Calculated properties

| compound | space group | functional | remark | calculated VBM–CBM gap [eV] | measured |
|---|---|---|---|---|---|
| IrCoCr2 | I4/mmm | r2SCAN meta-GGA | - | 0.00 | - |
| ordered VMnCoGe0.5Si0.5 | P-4m2 | r2SCAN meta-GGA | - | 0.00 | - |
| CaCuGeO4·H2O | P21/c | HSE06 hybrid DFT | - | 4.17 | - |
| Pa2CdCeO8 | I-4m2 | HSE06 hybrid DFT | - | 3.36 | - |
| Mn2CaO4 | Cmcm | HSE06 hybrid DFT | - | 1.63 | - |
| NbTl2NaSe4 | I-4 | HSE06 hybrid DFT | - | 2.44 | - |
| VNa2Cl4 | Cmmm | r2SCAN+U | - | 3.39 | - |
| VNa3Se4 | P-43m | HSE06 hybrid DFT | - | 2.59 | - |
| Au2CeRb2Se4 | C2/m | HSE06 hybrid DFT | - | 0.93 | - |
| Sr2KAtO6 | R-3 | HSE06 hybrid DFT | - | 3.09 | - |
| CuAgCaF6 | P-31c | HSE06 hybrid DFT | - | 1.37 | - |
| SnHfK2S4 | P2/m | r2SCAN+rVV10 | - | 0.16 | - |
| LiInSe2 (lithium indium diselenide) | R-3m | HSE06 hybrid DFT | - | 1.61 | LiInSe2 (Pna21): band gap = 2.83 eV (298 K) |
| Ac2GeF8 | C2 | HSE06 hybrid DFT | - | 5.84 | - |
| GaCuNiTi | F-43m | r2SCAN meta-GGA | - | 0.00 | - |
| Dy2KCl7 | P21/c | r2SCAN+rVV10 | 4f levels left out | 4.95 | - |
| ordered Sr0.5Ca0.5IBr | C2/m | r2SCAN+rVV10 | - | 4.25 | - |
| PdRuTi2 | P4/mmm | r2SCAN meta-GGA | - | 0.00 | - |
| Ag3In2GaSe6 | C2 | HSE06 hybrid DFT | - | 1.09 | - |
| KGdZnS3 | Cmcm | HSE06 hybrid DFT | - | 3.58 | - |
| ScNaFr2I6 | Fm-3m | HSE06 hybrid DFT | - | 3.38 | - |
| Ba4RhRe2O12 | R3m | r2SCAN meta-GGA | - | 0.00 | - |
| LaSc2Te4 | Cmcm | HSE06 hybrid DFT | - | 0.00 | - |
| La4As2N2Se | C2/m | HSE06 hybrid DFT | - | 0.24 | - |